First-principles data

LAK on r²SCAN geometries gives an In atom (bonded to 5 O; 2.63 Å from the defect) at interstitial H (charge -1; as a hydroxyl; nearest metals Zn at 2.3 Å, In at 2.6 Å, In at 2.6 Å, Zn at 2.9 Å and In at 3.0 Å) in amorphous multicomponent oxide with In, Ga and Zn cations in a mole ratio of 4:1:1 (remark: such values missed their lab check, which had only other elements; a learned potential made the glass; it may ionize in a larger cell; metals trap two of the electrons, and in HSE06 such forms are almost never as stable as charge +1) a quadrupole coupling constant C_Q of ¹¹⁵In of 343 MHz.
RPBE gives Al migration along the Σ5 (210)[001] symmetric tilt grain boundary in fcc Rh (remark: the same calculation in r2SCAN missed its lab check) a substitutional aluminum energy relative to the most stable aluminum state there of 0.00 eV, an energy of the Al–vacancy complex on Rh sites above the most stable Al configuration there of 1.04 eV and an E(Al interstitial or interstitialcy) − E(most stable Al state there) of 0.48 eV.